Crystal; Space group; Method; Result
TaAg; Pm-3m, No. 221; PBEsol; "reflectance R at λ = 589 nm 54.83 %; k at 589 nm 3.109; refractive index at 193 nm 2.128"
SrGe2O5; P-1; G0W0+BSE; "reflectance R at λ = 589 nm 9.475 %; refractive index at 589 nm 1.889"